* HgFeAl4S8 (space group F-43m): MACE-MPA-0 (machine-learned potential) bulk modulus 84 GPa
* trigonal K₃RbCr₂O₈ (space group P3̄m1): PET-OMat-S+D3(BJ) (machine-learned potential) wavenumber of the lowest-lying optical phonon at the Brillouin zone centre (negative if imaginary) -58.96 cm⁻¹
* rhombohedral AgFeC₂O₆ (space group R3̄), ε_[0001] = -3%, uniaxial: revPBE (remark: not the ground state) highest spin magnetic moment among all atomic sites 4.044 μ_B
* YSc2InN4 (space group P2/m): PET-MAD-S 1.6+D3(BJ) (machine-learned potential) V/N 12.4 A^3/atom
* ZnHg3SeTe3 (space group P4/mmm): MACE-MPA-0 (machine-learned potential) bulk modulus 48 GPa
* rhombohedral GeSb₂SeTe₃ (space group R3m): rVV10 V/N 31.3 A^3/atom
* Ge5STe4 (space group Cm), +2.4% biaxial strain in the (001) plane: HSE06@PBE calculated energy band gap 0.58 eV
* trigonal Sn₃Se₄Te₂ (space group P3̄m1): LAK mean density of states in a window of roughly ±0.2 eV centred on E_F 0.182 states/eV per atom